SrMgP2O7 (space group P21/c, no. 14) by hybrid DFT (HSE06) → theoretical least direct gap 7.39 eV, theoretical band gap with spin-orbit coupling 7.39 eV
Si2H6S (space group Pbcn, no. 60) by hybrid DFT (HSE06) → theoretical least direct gap 5.61 eV, theoretical band gap with spin-orbit coupling 5.61 eV
Li2MnCl4 (space group Imma, no. 74) by r2SCAN+U → theoretical least direct gap 4.38 eV
Ca2Bi2O5 (space group P-1) by hybrid DFT (HSE06) → theoretical least direct gap 3.84 eV, theoretical band gap with spin-orbit coupling 3.69 eV, theoretical least direct gap with spin-orbit coupling 3.78 eV
RbPuF5 (space group P-1, no. 2) by r2SCAN+U → theoretical least direct gap 2.23 eV, theoretical band gap with spin-orbit coupling 2.05 eV
Ba2Mg(BO3)2 (space group R-3m, no. 166) by hybrid DFT (HSE06) → theoretical least direct gap 6.61 eV, theoretical band gap with spin-orbit coupling 6.61 eV
RbTl2PbBr5 (space group Immm) by hybrid DFT (HSE06) → theoretical least direct gap 3.09 eV, theoretical band gap with spin-orbit coupling 2.38 eV, theoretical least direct gap with spin-orbit coupling 2.38 eV
C24H34O6 (space group C2, no. 5) by hybrid DFT (HSE06) → theoretical least direct gap 4.87 eV, theoretical band gap with spin-orbit coupling 4.82 eV
Sr2ZnGe (space group P21/m, no. 11) by DFT (r2SCAN) → theoretical least direct gap 0.20 eV
AgGa5S8 (space group P-42m, no. 111) by hybrid DFT (HSE06) → theoretical least direct gap 2.58 eV, theoretical band gap with spin-orbit coupling 2.31 eV
CeAsO4 (space group P21/c, no. 14) by r2SCAN+U → theoretical least direct gap 1.92 eV
K2TlDyI6 (space group R3, no. 146) by hybrid DFT (HSE06) (remark: 4f levels left out) → theoretical least direct gap 3.97 eV, theoretical band gap with spin-orbit coupling 3.56 eV, theoretical least direct gap with spin-orbit coupling 3.64 eV
HgCo(CO3)2 (space group R-3, no. 148) by hybrid DFT (HSE06) → theoretical least direct gap 3.34 eV, theoretical band gap with spin-orbit coupling 3.17 eV
Y2Zr8O19 (space group P-4m2, no. 115) by hybrid DFT (HSE06) → theoretical least direct gap 3.85 eV, theoretical band gap with spin-orbit coupling 3.68 eV [experiment: Zr0.8Y0.2O1.9 (alloy, Fm-3m): optical gap 6.0 eV (direct allowed transition fit; aerosol-assisted CVD film, Tauc plot)]
K2NaNpSe4 (space group P2/m) by hybrid DFT (HSE06) → theoretical least direct gap 1.07 eV
SrCrF5 (space group P21/c, no. 14) by hybrid DFT (HSE06) → theoretical least direct gap 5.14 eV